{"formula": "CaTi2Pt2", "sg": "I4/mmm", "xc": "r2SCAN", "calculated band gap with SOC [eV]": 0.00}